Calculated properties

Task: estimate the DFT (PBEsol) result for hafnium diffusion in the Ir lattice (remark: the same calculation in r2SCAN missed its lab check).
Answer: Arrhenius activation energy for diffusion, including any point-defect formation term 4.53 eV

Task: estimate the LC-ωPBE-D3(BJ)/SMD//B3LYP-D4 result for the Si–O bond-breaking reaction of the HF2⁻ anion with the silylated oxide or low-κ film model cluster Si(OH)3-OSi(CH3)3 in water (associative pathway, 3 additional explicit waters, etchant concentration 1 mol/L) (remark: this method missed its lab check).
Answer: largest free energy barrier at 25 °C measured from the reactants or any preceding minimum 89.4 kJ mol⁻¹ and log10 of the Eyring rate constant per bond (s⁻¹) at 25 °C and 1 M etchant -2.9

Q: What does RPBE give for C replacing Si at the coincidence-site interface joining the (001) face of B20 CoSi to the Ta-terminated (0001) face of WC-structured TaN (areal solute density 1/1.54 nm⁻², commensurate 8:21 surface cells, θ = 0°, ε(TaN) = -0.5%, -1.5%) (remark: the same calculation in r2SCAN missed its lab check; an idealized interface, with no sites tried inside the TaN; the interface was relaxed in a higher electronic state; the host has moments that may be an artifact; the conductor would break within itself first)?
A: The Rice-Wang change in work of separation per solute atom, solute on the TaN fracture surface (negative if embrittling) is 0.43 eV.

Q: What does hybrid DFT (HSE06) give for oxygen interstitial close to the amorphous Al2O3/amorphous InGa3Zn2O8 interface (d = 5.8 Å from interface 1 into the a-InGa3Zn2O8, bonded to 1 O (charge +2), bonded to 1 Ga, 2 In and 1 Zn (charge -2)) (remark: one site in one model; the defect moves or rebonds away from this site; its depth differs with its charge; this method missed its lab check; includes rebonding)?
A: The mass-weighted atomic displacement on charge capture or emission, ΔQ (0/-2) is 15.0 amu^½ Å.

Q: What does DFT (r2SCAN) give for an O atom (bonded to 4 In; 3.02 Å from the defect) at an O vacancy (charge 0; the missing O was bonded to 2 In and 1 Zn; nearest metals In at 1.2 Å, In at 2.1 Å, Zn at 2.2 Å, Zn at 3.1 Å and In at 3.4 Å) in amorphous InZnO_x (In/Zn = 5/1) (remark: such values missed their lab check; a learned potential made the glass)?
A: The ¹⁷O C_Q is 1.77 MHz and the quadrupolar asymmetry is 0.65.

Q: What does LAK on r2SCAN geometries give for an O atom (bonded to 4 In; 2.66 Å from the defect) at interstitial H (charge -1; as H on metal; nearest metals In at 1.9 Å, In at 2.1 Å, In at 2.9 Å, In at 3.3 Å and In at 3.4 Å) in amorphous In2O3 (remark: such values missed their lab check; a learned potential made the glass; usually not the lowest form at this charge)?
A: The ¹⁷O C_Q is 1.88 MHz.

Task: estimate the transition-state theory with Eckart tunneling on r2SCAN-D4//ωB97X-D3(BJ) result for the homogeneous gas-phase protolytic reaction between SiH3CH3 and H2 producing SiH4 and CH4 (remark: the same calculation in ωB97M-V missed its lab check on rates).
Answer: decadic logarithm of the reaction rate constant in cm³ per molecule per second at 100 °C in the high-pressure limit -51.0, decadic logarithm of the reaction rate constant in cm³ per molecule per second at 200 °C in the high-pressure limit -43.1, decadic logarithm of the reaction rate constant in cm³ per molecule per second at 300 °C in the high-pressure limit -37.7 and decadic logarithm of the reaction rate constant in cm³ per molecule per second at 400 °C in the high-pressure limit -33.9

Q: What does rev-vdW-DF2 give for the reaction SiH3CH3* → CH3* + SiH3* on Si-terminated tetragonal WSi2(112) precovered with 4.0 N(CH3)2 per nm² (1.24 nm² cell) (remark: this method missed its lab check on clean surfaces' barriers; the barrier may be too low, as DFT didn't follow the whole path)?
A: The E_a from the adsorbed reactant is 1.79 eV, the reverse activation barrier from the separately adsorbed products is 2.23 eV and the transition-state energy relative to the gas-phase reactant is 1.49 eV.

Task: estimate the rev-vdW-DF2//r2SCAN+rVV10 result for the etch step (*N)(*O)2Si(NH2) + HCl(g) → (*N)(*O)2SiCl + NH3(g) (HCl replacing NH2) on Si2N2O (amorphous, surface groups per nm²: 1.7 NH2, 3.4 OH, 3.4 NH) (cleavage of the 1.71 Å bond of the Si initially coordinated by O at 1.63 and 1.64 Å and N at 1.71 and 1.72 Å, cell area 1.18 nm²) (remark: not checked against measurements; a proton is already shared or passed in the adsorbed state; one patch of a glass that a learned potential made; one site of one small amorphous model; the surface is metastable, as it has a lower form).
Answer: initial-state adsorption energy E_ad (negative for binding) -0.76 eV

Q: What does r2SCAN+rVV10 give for the band of the skeletal bend at Si bonded to three C and O (mixed with the motion of the slab's own bonds; one mode per cell) at the reacting site after the step O-H* + SiMe3(NMe2) → O-SiMe3* + HNMe2 on Si0.5Ge0.5(100) dimer row with OH on Si and H on Ge in every dimer, alternating side to side (A_cell = 1.2 nm²) (remark: one random arrangement of the alloy; the product may have lower forms)?
A: The assigned motion's contribution to the vibrational band is 55 %.

Task: estimate the harmonic transition-state theory on r2SCAN+rVV10//rev-vdW-DF2 result for the splitting of adsorbed MoCl5 into adsorbed MoCl4 and one chlorine adatom on Si-terminated Mo3Si(110) with silicon predeposited at an areal density of 8.9 atoms/nm² (lateral cell area: 1.35 nm²) (remark: the same calculation in rev-vdW-DF2 missed its lab check on clean surfaces' barriers; further bonds break past the saddle).
Answer: common logarithm of the rate constant of the back reaction in s⁻¹ per site, at 300 °C and unit coverages 2.6 and log₁₀ of the surface reaction probability per collision from the gas phase at 300 °C 0.0

Q: What does r2SCAN+rVV10//rev-vdW-DF2 give for CH2C(CH)NH* → CH2C(CH)N* + H* on Al/Cu-terminated θ-CuAl2(101) (remark: not checked against measurements; a pose that displaces a surface atom is lower)?
A: The reaction energy E_rxn, non-interacting separate adsorbates is -0.55 eV.

Q: What does DFT (r2SCAN) give for wurtzite ZnO alloyed with Li and Ga at 16.7% and 16.7% of the cation sites, respectively (zero stress, one Zn32Li8Ga8O48 special quasirandom structure (SQS)) (remark: not checked against measurements)?
A: The ε_11^S (static, ⊥ c) is 8.89 and the static dielectric constant along c at fixed strain is 9.59.

Task: estimate the HSE06 ΔSCF on r2SCAN+rVV10 geometries result for an F atom (in C5HF6O2; bonded to C; F-C 1.35 Å; one of 3 alike) of reacted hexafluoroacetylacetone (enol) (split into C5HF6O2 (on Ga and O) and H (on O)) on bare β-Ga2O3(010) (coverage 0.73 per nm²) (remark: not checked against measurements; the surface is metastable, as it has a lower form; other products may be lower).
Answer: core-level F 1s binding-energy shift (relative to F bonded to C in gaseous Hhfac, F-C 1.35 Å) -1.16 eV

Q: What does HSE06+D3(BJ) give for near-interface V_O, amorphous HfO2 on 1L MoS2 (6.1 Å from interface 2 in a-HfO2, coordinated by 3 Hf) (remark: one site in one model; shallow levels aren't counted; a lower structure may be missing)?
A: The charge state of lowest formation energy for E_F from E_v to E_c of monolayer MoS2 is 2 e.

Q: What does optB88-vdW on rev-vdW-DF2 geometries give for an ordered monolayer of the thiol C18H38S (R-SH → RS* + ½ H2, R = octadecyl) on bare Ni(111) (4.81 molecules per nm², 1 per cell) (remark: not checked against measurements)?
A: The average reaction energy per adsorbate (uncoated surface and gas as reference, negative = favourable) is -3.67 eV.

Task: estimate the r2SCAN on HSE06 geometries result for mercury at the gallium position in GaN (q = +1, S = 1, approx. Cs point group).
Answer: sum of Ga atomic spin populations -0.04 electrons, sum of Hg atomic spin populations 0.14 electrons and sum of N atomic spin populations 1.90 electrons

Q: What does HSE06 on r2SCAN geometries give for an O atom (bonded to 2 In and 1 Ga; 2.95 Å from the defect) at interstitial H (charge -1; as H on metal; nearest metals In at 1.8 Å, In at 2.7 Å, Zn at 2.8 Å, Zn at 2.9 Å and Zn at 3.5 Å) in amorphous InGaZnO_x (In/Ga/Zn molar ratio 2/1/1) (remark: such values missed their lab check; a learned potential made the glass; usually not the lowest form at this charge)?
A: The ¹⁷O C_Q is 5.86 MHz.

Q: What does harmonic transition-state theory on RPBE//rev-vdW-DF2 give for the reaction Co(EtCp)2* → Co(cyclo[C(CHCH3)CHCHCHCH])(EtCp)* + H* on Si-terminated CoSi2(111) precovered with 4.0 CH3 per nm² (lateral cell area: 1.49 nm²) (remark: includes a transfer of charge that depends on the cell, and is probably overstated; may be too fast, as any rise to the separated fragments isn't counted; the reactant is unbound in this method, so this means little)?
A: The log₁₀ of the forward rate constant k_f (s⁻¹) at 200 °C is 2.2, the log₁₀ of the forward rate constant k_f (s⁻¹) at 300 °C is 4.1 and the log₁₀ of the forward rate constant k_f (s⁻¹) at 400 °C is 5.4.

Task: estimate the LAK on r2SCAN geometries result for the metal atom (of those within 4 Å) whose 1s level changes most at interstitial H (charge +1) in amorphous InZnO_x (In/Zn = 2/1) (remark: such values missed their lab check, which had only other elements; a learned potential made the glass; some sites include a lasting rearrangement of the glass).
Answer: unsigned ¹¹⁵In QCC (C_Q), avg. of 18 In sites 242 MHz, magnitude of the ¹¹⁵In NQCC C_Q, lowest of 18 In-occupied sites 122 MHz, ¹¹⁵In quadrupole coupling e²qQ/h (C_Q), largest magnitude among 18 sites occupied by In 396 MHz, 1σ dispersion in the magnitude of C_Q (e²qQ/h) for ¹¹⁵In over 18 indium sites 72 MHz, ¹¹⁵In NMR quadrupolar coupling magnitude abs(C_Q), averaged over the 11 sites with 5 In–O bonds each 258 MHz and ¹¹⁵In NMR quadrupolar coupling magnitude abs(C_Q), averaged over the 6 sites with 6 In–O bonds each 217 MHz

Task: estimate the DFT (r2SCAN) result for an O atom (bonded to 2 In, 1 Ga and 1 Zn; 3.35 Å from the defect) at an O vacancy with one H 3.5 Å away (charge -1; as H on metal; the missing O was bonded to 2 In and 1 Zn; the metals nearest to the vacant site are In at 1.6 Å, Zn at 1.7 Å, Zn at 1.8 Å, In at 3.6 Å and Zn at 4.0 Å) in amorphous InGaZnO_x (In/Ga/Zn molar ratio 2/1/2) (remark: not checked against measurements; a learned potential made the glass; metals trap two of the electrons, and in HSE06 such forms are almost never as stable as charge +1; without the cell's charged background, about 0.2 eV higher per unit of positive charge; with the core hole its sign may differ).
Answer: O 1s BE shift (initial state only) vs. mean O BE of the defect-free film -0.19 eV and ΔE_B(O 1s, initial state) with respect to the same site in the defect-free cell -0.24 eV

Q: What does r2SCAN+rVV10//rev-vdW-DF2 give for Al(CH3)2Cl adsorbed on the ZrAl3(110) surface, D0₂₃ structure, Al-terminated (remark: the same calculation in rev-vdW-DF2 missed its lab check; some starts fell apart, so it may be short-lived)?
A: The adsorption energy E_ads (negative = bound) is -1.62 eV and the ΔE_f [Al(s), CH4(g), HCl(g), H2(g) reference] is -1.39 eV.

Task: estimate the r2SCAN+rVV10 result for a parallel bilayer of CdI2-type ZnBr2 on SnS2 with its upper layer shifted 7/12 of the cell's long diagonal from AbC CaB stacking (sites lettered from the bottom, anions in capitals, strained to a common lattice, AbC AbC is at 1/3) (remark: not checked against measurements).
Answer: relative stacking energy (AbC AbC taken as zero) 9.34 meV per unit cell, perpendicular distance between facing atomic planes of neighbouring layers 3.281 Å and potential step ΔV (upper minus lower vacuum) 75.5 mV

Task: estimate the r2SCAN+rVV10 result for the reaction O-H* + O-SiH3* → (O)2SiH2* + H2 (later ligand exchange; following O-H* + SiH3(NiPr2) → O-SiH3* + HNiPr2; the grafted Si is bonded to two O of the surface) on hydroxylated monoclinic-phase HfO2(-111) at 2.3 terminal plus 2.3 bridging OH per nm² (lateral cell size 1.31 nm²) (remark: not checked against measurements; includes a rearrangement after desorption).
Answer: desorption energy of the gas-phase product -0.12 eV

Q: What does transition-state theory on PBEsol with r2SCAN+rVV10's prefactor give for an isolated Bi adatom on a 1T-PtSe2 monolayer (remark: the same calculation in r2SCAN+rVV10 missed its lab check on barriers; a closer site of lower spin may have been missed; assumes that the spin changes freely along the path; only a scale, as the barrier is under 3 kT)?
A: The hopping rate per path in the easiest direction at 400 °C is 2.5e+11 s⁻¹.

Task: estimate the RPBE ΔSCF on r2SCAN+rVV10 geometries result for a C atom (bonded to H, 2 C and Co; one of 5 alike) of intact adsorbed CoCp2 on clean NiSi(010) (Pnma setting, b the shortest axis) (surface coverage 0.89 nm⁻²) (remark: its lab check passed, but had no case like this; the thin slab distorts; the surface is metastable, as it has a lower form; partly dissociated, with a bond stretched by over 18%; a bond of the surface opens).
Answer: C 1s core-level binding energy (CLBE, Fermi-level reference, aligned to one measured peak) 284.61 eV

Task: estimate the result of a mean-field microkinetic model on r2SCAN+rVV10//rev-vdW-DF2 (worse than guessing on published processes) for thermal ALD of RuAl on Al-terminated RuAl(100) from [RuCl2(CO)3]2, then AlH(CH3)2 (doses: 10 Pa for 2 s then 100 Pa for 10 s, with 5 s purges) (remark: this model missed its lab check; growth from the precursor alone may be false; the model has no sink for the precursor's carbon, so any that stays limits growth; some by-products' volatility is assumed; the cycles deposit an excess of the co-reactant's metal, with solid Al2O3 favoured; the co-reactant alone keeps depositing its own metal).
Answer: net Al loading per cycle at T = 400 °C 30 atoms/nm² and net Ru loading per cycle at T = 400 °C 0.0052 atoms/nm²

Task: estimate the rev-vdW-DF2 result for PF adsorbed on Al-terminated NiAl(100) (remark: this method missed its lab check; some starts fell apart, so it may be short-lived).
Answer: E_f [HF(g)/PH3(g)/H2(g) reference] -2.27 eV

Task: estimate the r2SCAN+rVV10 result for the band of the rock of CH3 bonded to Si (mixed with the antisymmetric Si-C stretch of CH3 bonded to Si; bend of OH bonded to two Zr; the 3rd highest in wavenumber of 3 such; 2 modes per cell) at the reacting site after the step O-H* + SiMe3(NMe2) → O-SiMe3* + HNMe2 on hydroxylated (001)-oriented monoclinic ZrO2 surface with 7.5 × 10¹⁴ bridging OH/cm² (A_cell = 1.1 nm²) (remark: not checked against measurements; the product may have lower forms).
Answer: per-cell infrared absorption intensity for light polarized normal to the surface 7.7 km/mol

Q: What does r2SCAN-D4//ωB97X-D3(BJ) give for the gas-phase dissociative ionization e⁻ + BH2(NiPr2) → BH(NiPr2)⁺ + H + 2 e⁻ (remark: not checked against measurements)?
A: The thermodynamic threshold energy at 0 K is 10.20 eV.

Task: estimate the LAK on r2SCAN geometries result for substitutionally Nb-doped MgZnO2 (Pmc21), Nb_Mg on 3.12% of the Mg sites, 6.6×10²⁰ cm⁻³ (ordered-alloy model without spin-orbit coupling, periodic arrangement of neutral dopant atoms, undoped bulk r2SCAN cell dimensions) (remark: not checked against measurements).
Answer: mean energy of the 2nd-lowest spin-majority Nb d-like level in the CB above the VB edge 5.09 eV, lower band edge of the next-to-lowest majority-spin Nb d level inside the conduction band, above E_V 4.99 eV, E_top of the second-lowest majority-spin Nb d conduction-band level − E_VBM 5.27 eV, fractional occupancy of the second-lowest Nb d-derived level in the conduction band, majority spin 0.0 % and on-site Nb contribution to the second-lowest majority-channel Nb d state in the conduction band 60 %

Q: What does PBEsol ΔSCF on r2SCAN+rVV10 geometries give for an O atom (in C2H7OSn; bonded to H and Sn; accepting an H bond from O, donating an H bond to O) of the adsorbed product of the step O-SnMe3* + H2O → O-SnMe2(OH)* + CH4 (earlier: SnMe4 binds at O-H and loses Me as CH4) on a-InGaZnO4 functionalized with OH at 6.9 groups/nm² (surface coverage 0.86 nm⁻²) (remark: its lab check passed, but had no case like this; one small patch, and a learned potential made the glass; the surface is metastable, as it has a lower form; the product may have lower forms)?
A: The O 1s core-level binding energy (CLBE, from the surface's pre-adsorption vacuum level, aligned to one measured peak) is 536.08 eV and the ΔBE(O 1s) vs. the substrate peak is 1.44 eV.